{"formula": "bare Si(100), with buckled dimers (p(2×2))", "case": "Ta atom (in C12H29N3Ta; bonded to 3 N, and to Si of the surface) of reacted Ta(NtBu)(NEt2)3 (split into C12H29N3Ta (on Si) and C4H10N (on Si)), coverage 0.42 per nm²", "xc": "r2SCAN ΔSCF on r2SCAN+rVV10 geometries", "remark": "not checked against measurements; other products may be lower; less sure for a transition metal in a compound", "initial-state part of the Ta 4f7/2 shift (relative to Ta bonded to 4 N in gaseous Ta(NtBu)(NEt2)3) [eV]": 2.77}